* Li$_2$Mg$_2$S$_3$O$_{12}$ (Pbcn): DFT-r2SCAN size of the Mg NMR quadrupolar coupling C$_Q$ 1.20 MHz, max. NQR freq. (Mg) 0.345 MHz
* VTaC$_2$ (R$\bar{3}$m): DFT-r2SCAN size of the V NMR quadrupolar coupling C$_Q$ 0.915 MHz, max. NQR freq. (V) 0.186 MHz, zz component of the C electric-field-gradient tensor in its principal axis system 0.12 ×10²¹ V/m², carbon electric field gradient (EFG) asymmetry parameter 0.21